Computed values

- [Zn(C3H2O4)(OH)(H2O)3]⁻(aq), distorted trigonal bipyramidal, singlet, ligand bound by 1 carboxyl O; ligand, in any protonation state: malonate: B3LYP-D4/C-PCM with no outer waters bond length from Zn to the ligand's carboxyl O 2.029 Å, bond length from Zn to hydroxide 1.912 Å, shortest bond length from Zn to water 2.085 Å, longest bond length from Zn to water 2.247 Å
- [Zn(C3H6NO2)(H2O)4]⁺(aq), octahedral, singlet, ligand bound by 1 amine N and 1 carboxyl O; ligand, in any protonation state: β-alaninate: B3LYP-D4/C-PCM with no outer waters bond length from Zn to the ligand's carboxyl O 2.046 Å, bond length from Zn to the ligand's amine N 2.086 Å, shortest bond length from Zn to water 2.160 Å, longest bond length from Zn to water 2.197 Å
- [Zn(C6H4NO2)(H2O)4]⁺(aq), octahedral, singlet, ligand bound by 1 carboxyl O and 1 ring N; ligand, in any protonation state: picolinate: B3LYP-D4/C-PCM with no outer waters bond length from Zn to the ligand's carboxyl O 2.076 Å, bond length from Zn to the ligand's ring N 2.099 Å, shortest bond length from Zn to water 2.129 Å, longest bond length from Zn to water 2.181 Å
- [Zn(C2O4)(H2O)4] (solvent: water), octahedral, singlet, ligand bound by 2 carboxyl O; ligand, in any protonation state: oxalate: B3LYP-D4/C-PCM with no outer waters bond length from Zn to the ligand's carboxyl O 2.068 Å, shortest bond length from Zn to water 2.134 Å, longest bond length from Zn to water 2.180 Å
- aqueous [Zn(C3H3O4)(H2O)5]⁺, octahedral, singlet, ligand bound by 1 carboxyl O, protonated at carboxyl O; ligand, in any protonation state: malonate: B3LYP-D4/C-PCM with no outer waters bond length from Zn to the ligand's carboxyl O 2.061 Å, shortest bond length from Zn to water 2.126 Å, longest bond length from Zn to water 2.152 Å